Calculated properties

formula, symmetry, system, theory, remark, result
tetragonal Hf4IrAu, "P4/mmm, #123", +1% [001] uniaxial strain, r2SCAN, -, lowest optical-branch frequency at the BZ center (negative for an imaginary mode) 63.40 cm-1
WMo8, I4/mmm, -, PBEsol, -, lowest optical-branch frequency at the BZ center (negative for an imaginary mode) 126.0 cm-1
hexagonal W4MoN5, "P-6m2, #187", -, PBEsol, -, lowest optical-branch frequency at the BZ center (negative for an imaginary mode) 51.66 cm-1
tetragonal Cs3RbTe2, "P-4m2, #115", ε_biax = -0.75% in the (001) plane, PBEsol, -, lowest optical-branch frequency at the BZ center (negative for an imaginary mode) 37.95 cm-1; mean clamped-ion dielectric constant 3.637; polarization-averaged long-wavelength refractive index 1.907; ne − no 0.005
rhombohedral scandium sesquitelluride, "R-3, #148", -, PBEsol, -, lowest optical-branch frequency at the BZ center (negative for an imaginary mode) 72.37 cm-1
monoclinic PtTe5, "P2/m, #10", -, PET-OMat-S (machine-learned potential), -, lowest optical-branch frequency at the BZ center (negative for an imaginary mode) 42.15 cm-1
Cu2Al2S2TeSe, P1, -, r2SCAN, -, lowest optical-branch frequency at the BZ center (negative for an imaginary mode) 70.94 cm-1; mean clamped-ion dielectric constant 6.980; polarization-averaged long-wavelength refractive index 2.642
triclinic Cu2HgBrCl2I, "P1, #1", ε_biax = +1.6% in the (001) plane, GFN1-xTB (tight binding), -, lowest optical-branch frequency at the BZ center (negative for an imaginary mode) 47.65 cm-1
trigonal InGaAl2P4, "P3m1, #156", -, r2SCAN, -, lowest optical-branch frequency at the BZ center (negative for an imaginary mode) 56.86 cm-1; isotropic average of the lattice thermal conductivity tensor at 300 K 38.50 W m⁻¹ K⁻¹; phonon thermal conductivity perpendicular to the c-axis at 300 K 46.31 W m⁻¹ K⁻¹; c-axis κ_lat at 300 K 22.88 W m⁻¹ K⁻¹; average lattice thermal conductivity of the isotopically pure crystal at 300 K 39.06 W m⁻¹ K⁻¹
rhombohedral Ba3Ga4O9, "R-3m, #166", -, r2SCAN, -, lowest optical-branch frequency at the BZ center (negative for an imaginary mode) -71.70 cm-1; mean clamped-ion dielectric constant 4.366; polarization-averaged long-wavelength refractive index 2.090; ne − no 0.051
monoclinic niobium diphosphide, "C2/m, #12", "(001) plane strained biaxially by +1%, remaining dimensions unchanged", PET-OMat-S (machine-learned potential), -, lowest optical-branch frequency at the BZ center (negative for an imaginary mode) 153.5 cm-1
rhombohedral CaLa2SiO6, "R-3, #148", -, MACE-MPA-0 (machine-learned potential), -, lowest optical-branch frequency at the BZ center (negative for an imaginary mode) 89.85 cm-1
trigonal VSi5C6, "P3m1, #156", -, r2SCAN, -, lowest optical-branch frequency at the BZ center (negative for an imaginary mode) 113.4 cm-1
cubic Ta3PtN, "Pm-3m, #221", -, SevenNet-0 (machine-learned potential), -, lowest optical-branch frequency at the BZ center (negative for an imaginary mode) 53.06 cm-1
orthorhombic MoGeSi, "Fdd2, #43", -, PBEsol, -, lowest optical-branch frequency at the BZ center (negative for an imaginary mode) 123.6 cm-1
orthorhombic TaNb3AsBi3, "Pmm2, #25", -, PBEsol, -, lowest optical-branch frequency at the BZ center (negative for an imaginary mode) 41.89 cm-1
trigonal InGa2Al3As6, "P3m1, #156", ε_biax = +4.5% in the (0001) plane, PET-OMAD-S+D3(BJ) (machine-learned potential), -, lowest optical-branch frequency at the BZ center (negative for an imaginary mode) 32.69 cm-1
monoclinic CaSnC4N4S4, "C2, #5", -, r2SCAN, -, lowest optical-branch frequency at the BZ center (negative for an imaginary mode) 31.18 cm-1
Cr2O, P-3m1, on the lattice of V2O, r2SCAN, -, lowest optical-branch frequency at the BZ center (negative for an imaginary mode) 149.3 cm-1
tetragonal AgCdPO4, "I-4, #82", -, PBEsol, -, lowest optical-branch frequency at the BZ center (negative for an imaginary mode) 46.22 cm-1; mean clamped-ion dielectric constant 3.287; polarization-averaged long-wavelength refractive index 1.813; ne − no -0.040
cubic PdSiTe, "F-43m, #216", -, AM05, -, lowest optical-branch frequency at the BZ center (negative for an imaginary mode) 146.2 cm-1
BeO2, Pa-3, +1% biaxial strain in the (001) plane, r2SCAN, -, lowest optical-branch frequency at the BZ center (negative for an imaginary mode) 296.4 cm-1; mean clamped-ion dielectric constant 3.517; polarization-averaged long-wavelength refractive index 1.875
tetragonal Li2MgHgBi2, "P-4m2, #115", -, PET-OMAD-S (machine-learned potential), -, lowest optical-branch frequency at the BZ center (negative for an imaginary mode) 24.39 cm-1
tetragonal CaTaNO2, "P4mm, #99", -, SevenNet-0+D3(BJ) (machine-learned potential), doubtful: it relaxed to a cell whose proportions differ from the given one's by over 8%, lowest optical-branch frequency at the BZ center (negative for an imaginary mode) 80.43 cm-1